r2SCAN+rVV10 gives glassy C74H26 (density 2.023 g/cm³) (remark: a learned potential made the glass) a specific heat capacity in the harmonic approximation at 500 K of 1.48 kJ/(kg K) and a specific heat capacity in the harmonic approximation at 600 K of 1.69 kJ/(kg K).

r²SCAN gives a-Fe46Ni30P24 (remark: a learned potential made the glass) a specific heat capacity in the harmonic approximation at 500 K of 0.474 kJ/(kg K) and a specific heat capacity in the harmonic approximation at 600 K of 0.479 kJ/(kg K).

r2SCAN+rVV10 predicts that amorphous Ge28As27Te26S19 (remark: a learned potential made the glass) has a specific heat capacity in the harmonic approximation at 100 K of 0.208 kJ/(kg K), a specific heat capacity in the harmonic approximation at 150 K of 0.252 kJ/(kg K), a specific heat capacity in the harmonic approximation at 200 K of 0.274 kJ/(kg K), a specific heat capacity in the harmonic approximation at 250 K of 0.286 kJ/(kg K), a specific heat capacity in the harmonic approximation at 300 K of 0.294 kJ/(kg K) and a specific heat capacity in the harmonic approximation at 400 K of 0.301 kJ/(kg K).

r2SCAN+rVV10 predicts that glassy 60Al2O3–16HfO2–16ZrO2–8SiO2 (mol%) (remark: a learned potential made the glass) has a specific heat capacity in the harmonic approximation at 500 K of 0.740 kJ/(kg K) and a specific heat capacity in the harmonic approximation at 600 K of 0.777 kJ/(kg K).

r2SCAN+rVV10 gives glassy 66.7ZnO–27.5SnO2–5.8In2O3 (mol%) (remark: a learned potential made the glass) a specific heat capacity in the harmonic approximation at 100 K of 0.199 kJ/(kg K), a specific heat capacity in the harmonic approximation at 150 K of 0.286 kJ/(kg K), a specific heat capacity in the harmonic approximation at 200 K of 0.351 kJ/(kg K), a specific heat capacity in the harmonic approximation at 250 K of 0.398 kJ/(kg K), a specific heat capacity in the harmonic approximation at 300 K of 0.432 kJ/(kg K) and a specific heat capacity in the harmonic approximation at 400 K of 0.474 kJ/(kg K).

r2SCAN+rVV10 gives glassy Si0.63La0.37O0.558N0.838 (remark: a learned potential made the glass) a specific heat capacity in the harmonic approximation at 500 K of 0.551 kJ/(kg K) and a specific heat capacity in the harmonic approximation at 600 K of 0.581 kJ/(kg K).

r2SCAN+rVV10 gives glassy B80C20 (density 1.972 g/cm³) (remark: a learned potential made the glass) a specific heat capacity in the harmonic approximation at 100 K of 0.190 kJ/(kg K), a specific heat capacity in the harmonic approximation at 150 K of 0.425 kJ/(kg K), a specific heat capacity in the harmonic approximation at 200 K of 0.683 kJ/(kg K), a specific heat capacity in the harmonic approximation at 250 K of 0.924 kJ/(kg K), a specific heat capacity in the harmonic approximation at 300 K of 1.13 kJ/(kg K) and a specific heat capacity in the harmonic approximation at 400 K of 1.45 kJ/(kg K).

r2SCAN+rVV10 gives glassy 60.8ZrO2–26.6Ta2O5–12.7HfO2 (mol%) (remark: a learned potential made the glass) a specific heat capacity in the harmonic approximation at 100 K of 0.140 kJ/(kg K), a specific heat capacity in the harmonic approximation at 150 K of 0.213 kJ/(kg K), a specific heat capacity in the harmonic approximation at 200 K of 0.271 kJ/(kg K), a specific heat capacity in the harmonic approximation at 250 K of 0.314 kJ/(kg K), a specific heat capacity in the harmonic approximation at 300 K of 0.346 kJ/(kg K) and a specific heat capacity in the harmonic approximation at 400 K of 0.387 kJ/(kg K).

r²SCAN predicts that amorphous Co57P16Nb15B12 (remark: a learned potential made the glass) has a specific heat capacity in the harmonic approximation at 500 K of 0.439 kJ/(kg K) and a specific heat capacity in the harmonic approximation at 600 K of 0.446 kJ/(kg K).

r2SCAN+rVV10 predicts that glassy As50Sb12Sn8Te30 (remark: a learned potential made the glass) has a specific heat capacity in the harmonic approximation at 100 K of 0.191 kJ/(kg K), a specific heat capacity in the harmonic approximation at 150 K of 0.219 kJ/(kg K), a specific heat capacity in the harmonic approximation at 200 K of 0.231 kJ/(kg K), a specific heat capacity in the harmonic approximation at 250 K of 0.237 kJ/(kg K), a specific heat capacity in the harmonic approximation at 300 K of 0.241 kJ/(kg K) and a specific heat capacity in the harmonic approximation at 400 K of 0.245 kJ/(kg K).

r2SCAN+rVV10 gives glassy Si66N34 (density 2.551 g/cm³) (remark: a learned potential made the glass) a specific heat capacity in the harmonic approximation at 100 K of 0.226 kJ/(kg K), a specific heat capacity in the harmonic approximation at 150 K of 0.389 kJ/(kg K), a specific heat capacity in the harmonic approximation at 200 K of 0.525 kJ/(kg K), a specific heat capacity in the harmonic approximation at 250 K of 0.632 kJ/(kg K), a specific heat capacity in the harmonic approximation at 300 K of 0.715 kJ/(kg K) and a specific heat capacity in the harmonic approximation at 400 K of 0.830 kJ/(kg K).

r2SCAN+rVV10 predicts that glassy Si37B35H28 (density 2.081 g/cm³) (remark: a learned potential made the glass) has a specific heat capacity in the harmonic approximation at 500 K of 1.25 kJ/(kg K) and a specific heat capacity in the harmonic approximation at 600 K of 1.34 kJ/(kg K).

r2SCAN+rVV10 gives glassy B55Si28H17 (density 1.849 g/cm³) (remark: a learned potential made the glass) a specific heat capacity in the harmonic approximation at 100 K of 0.257 kJ/(kg K), a specific heat capacity in the harmonic approximation at 150 K of 0.457 kJ/(kg K), a specific heat capacity in the harmonic approximation at 200 K of 0.650 kJ/(kg K), a specific heat capacity in the harmonic approximation at 250 K of 0.824 kJ/(kg K), a specific heat capacity in the harmonic approximation at 300 K of 0.972 kJ/(kg K) and a specific heat capacity in the harmonic approximation at 400 K of 1.19 kJ/(kg K).

r2SCAN+rVV10 gives glassy 69.5Ta2O5–30.5ZrO2 (mol%) (remark: a learned potential made the glass) a specific heat capacity in the harmonic approximation at 500 K of 0.368 kJ/(kg K) and a specific heat capacity in the harmonic approximation at 600 K of 0.381 kJ/(kg K).

r2SCAN+rVV10 predicts that glassy 69.8HfO2–26TiO2–4.2Ta2O5 (mol%) (remark: a learned potential made the glass) has a specific heat capacity in the harmonic approximation at 100 K of 0.129 kJ/(kg K), a specific heat capacity in the harmonic approximation at 150 K of 0.195 kJ/(kg K), a specific heat capacity in the harmonic approximation at 200 K of 0.248 kJ/(kg K), a specific heat capacity in the harmonic approximation at 250 K of 0.288 kJ/(kg K), a specific heat capacity in the harmonic approximation at 300 K of 0.317 kJ/(kg K) and a specific heat capacity in the harmonic approximation at 400 K of 0.355 kJ/(kg K).

r2SCAN+rVV10 gives amorphous Sb35Ag15Se50 (remark: a learned potential made the glass) a specific heat capacity in the harmonic approximation at 500 K of 0.251 kJ/(kg K) and a specific heat capacity in the harmonic approximation at 600 K of 0.252 kJ/(kg K).

r2SCAN+rVV10 gives glassy 69.9In2O3–23SnO2–7.1Ga2O3 (mol%) (remark: a learned potential made the glass) a specific heat capacity in the harmonic approximation at 100 K of 0.165 kJ/(kg K), a specific heat capacity in the harmonic approximation at 150 K of 0.240 kJ/(kg K), a specific heat capacity in the harmonic approximation at 200 K of 0.297 kJ/(kg K), a specific heat capacity in the harmonic approximation at 250 K of 0.339 kJ/(kg K), a specific heat capacity in the harmonic approximation at 300 K of 0.368 kJ/(kg K) and a specific heat capacity in the harmonic approximation at 400 K of 0.405 kJ/(kg K).

r2SCAN+rVV10 predicts that glassy Hf0.59Zr0.41O1.286N0.476 (remark: a learned potential made the glass) has a specific heat capacity in the harmonic approximation at 500 K of 0.362 kJ/(kg K) and a specific heat capacity in the harmonic approximation at 600 K of 0.374 kJ/(kg K).

r2SCAN+rVV10 predicts that amorphous Ti51Si35Ta14 oxide (remark: a learned potential made the glass) has a specific heat capacity in the harmonic approximation at 100 K of 0.213 kJ/(kg K), a specific heat capacity in the harmonic approximation at 150 K of 0.330 kJ/(kg K), a specific heat capacity in the harmonic approximation at 200 K of 0.425 kJ/(kg K), a specific heat capacity in the harmonic approximation at 250 K of 0.500 kJ/(kg K), a specific heat capacity in the harmonic approximation at 300 K of 0.559 kJ/(kg K) and a specific heat capacity in the harmonic approximation at 400 K of 0.642 kJ/(kg K).

r2SCAN+rVV10 predicts that amorphous Si21Ge15Te56Se8 (remark: a learned potential made the glass) has a specific heat capacity in the harmonic approximation at 100 K of 0.182 kJ/(kg K), a specific heat capacity in the harmonic approximation at 150 K of 0.213 kJ/(kg K), a specific heat capacity in the harmonic approximation at 200 K of 0.230 kJ/(kg K), a specific heat capacity in the harmonic approximation at 250 K of 0.241 kJ/(kg K), a specific heat capacity in the harmonic approximation at 300 K of 0.247 kJ/(kg K) and a specific heat capacity in the harmonic approximation at 400 K of 0.254 kJ/(kg K).

r2SCAN+rVV10 gives amorphous Hf oxynitride with 46% N (remark: a learned potential made the glass) a specific heat capacity in the harmonic approximation at 500 K of 0.288 kJ/(kg K) and a specific heat capacity in the harmonic approximation at 600 K of 0.297 kJ/(kg K).

r2SCAN+rVV10 gives glassy Ge19Te73Se8 (remark: a learned potential made the glass) a specific heat capacity in the harmonic approximation at 500 K of 0.218 kJ/(kg K) and a specific heat capacity in the harmonic approximation at 600 K of 0.218 kJ/(kg K).

r2SCAN+rVV10 predicts that glassy 51SnO2–49ZnO (mol%) (remark: a learned potential made the glass) has a specific heat capacity in the harmonic approximation at 100 K of 0.184 kJ/(kg K), a specific heat capacity in the harmonic approximation at 150 K of 0.268 kJ/(kg K), a specific heat capacity in the harmonic approximation at 200 K of 0.333 kJ/(kg K), a specific heat capacity in the harmonic approximation at 250 K of 0.381 kJ/(kg K), a specific heat capacity in the harmonic approximation at 300 K of 0.415 kJ/(kg K) and a specific heat capacity in the harmonic approximation at 400 K of 0.459 kJ/(kg K).

r2SCAN+rVV10 predicts that glassy 72.6SiO2–14.6B2O3–12.7La2O3 (mol%) (remark: a learned potential made the glass) has a specific heat capacity in the harmonic approximation at 500 K of 0.732 kJ/(kg K) and a specific heat capacity in the harmonic approximation at 600 K of 0.777 kJ/(kg K).

r2SCAN+rVV10 gives amorphous Ti37Ta33Nb30 oxide (remark: a learned potential made the glass) a specific heat capacity in the harmonic approximation at 100 K of 0.173 kJ/(kg K), a specific heat capacity in the harmonic approximation at 150 K of 0.263 kJ/(kg K), a specific heat capacity in the harmonic approximation at 200 K of 0.333 kJ/(kg K), a specific heat capacity in the harmonic approximation at 250 K of 0.386 kJ/(kg K), a specific heat capacity in the harmonic approximation at 300 K of 0.426 kJ/(kg K) and a specific heat capacity in the harmonic approximation at 400 K of 0.479 kJ/(kg K).

r2SCAN+rVV10 predicts that glassy 74TiO2–19HfO2–7BaO (mol%) (remark: a learned potential made the glass) has a specific heat capacity in the harmonic approximation at 500 K of 0.586 kJ/(kg K) and a specific heat capacity in the harmonic approximation at 600 K of 0.608 kJ/(kg K).

r2SCAN+rVV10 gives amorphous Al66Mg22Zr12 oxide (remark: a learned potential made the glass) a specific heat capacity in the harmonic approximation at 100 K of 0.225 kJ/(kg K), a specific heat capacity in the harmonic approximation at 150 K of 0.385 kJ/(kg K), a specific heat capacity in the harmonic approximation at 200 K of 0.522 kJ/(kg K), a specific heat capacity in the harmonic approximation at 250 K of 0.633 kJ/(kg K), a specific heat capacity in the harmonic approximation at 300 K of 0.718 kJ/(kg K) and a specific heat capacity in the harmonic approximation at 400 K of 0.834 kJ/(kg K).

r2SCAN+rVV10 gives glassy 44.6Al2O3–33.9Y2O3–21.4ZrO2 (mol%) (remark: a learned potential made the glass) a specific heat capacity in the harmonic approximation at 500 K of 0.669 kJ/(kg K) and a specific heat capacity in the harmonic approximation at 600 K of 0.696 kJ/(kg K).

r²SCAN gives a-Co89B11 (remark: a learned potential made the glass; some cells are partly ordered) a specific heat capacity in the harmonic approximation at 100 K of 0.229 kJ/(kg K), a specific heat capacity in the harmonic approximation at 150 K of 0.317 kJ/(kg K), a specific heat capacity in the harmonic approximation at 200 K of 0.366 kJ/(kg K), a specific heat capacity in the harmonic approximation at 250 K of 0.395 kJ/(kg K), a specific heat capacity in the harmonic approximation at 300 K of 0.414 kJ/(kg K) and a specific heat capacity in the harmonic approximation at 400 K of 0.434 kJ/(kg K).

r2SCAN+rVV10 predicts that glassy Ge40Te45Se15 (remark: a learned potential made the glass) has a specific heat capacity in the harmonic approximation at 500 K of 0.250 kJ/(kg K) and a specific heat capacity in the harmonic approximation at 600 K of 0.251 kJ/(kg K).

r2SCAN+rVV10 gives glassy 53.8Al2O3–18.5ZrO2–16.9BaO–10.8SiO2 (mol%) (remark: a learned potential made the glass) a specific heat capacity in the harmonic approximation at 100 K of 0.210 kJ/(kg K), a specific heat capacity in the harmonic approximation at 150 K of 0.336 kJ/(kg K), a specific heat capacity in the harmonic approximation at 200 K of 0.442 kJ/(kg K), a specific heat capacity in the harmonic approximation at 250 K of 0.529 kJ/(kg K), a specific heat capacity in the harmonic approximation at 300 K of 0.597 kJ/(kg K) and a specific heat capacity in the harmonic approximation at 400 K of 0.692 kJ/(kg K).

r²SCAN predicts that a-Co91Ta5Zr4 (remark: a learned potential made the glass; some cells are partly ordered) has a specific heat capacity in the harmonic approximation at 500 K of 0.366 kJ/(kg K) and a specific heat capacity in the harmonic approximation at 600 K of 0.369 kJ/(kg K).